Computed values

TlO (space group R-3m) by r2SCAN+rVV10 -> D_calc 11.20 g cm⁻³, ΔE vs. competing phases 27 meV/atom, crystal binding energy relative to isolated atoms 3.37 eV per atom
GaNi2Si3 (space group R3m, No. 160) by r2SCAN -> D_calc 5.64 g cm⁻³, ΔE vs. competing phases -15 meV/atom, crystal binding energy relative to isolated atoms 4.74 eV per atom, total density of states (TDOS) at EF 0.16 per eV per atom
F6MoZr (space group Fm-3m, No. 225) by r2SCAN -> atomic volume 17.7 Å^3/atom
SrPbZr2S6 (space group Pmc21) by r2SCAN with spin-orbit coupling -> r²SCAN band gap including spin–orbit coupling 1.29 eV
CsMnSbSe3 (space group Cmc21) by r2SCAN+rVV10 -> atomic volume 30.6 Å^3/atom
Ba3Ca3Sb4 (space group Pmc21, No. 26) by r2SCAN -> atomic volume 38.9 Å^3/atom
F5MnNa2 (space group P4/mcc, No. 124) by r2SCAN+U -> atomic volume 15.5 Å^3/atom
H14K2Zr3 (space group R-3m, No. 166) by PBE -> atomic volume 12.2 Å^3/atom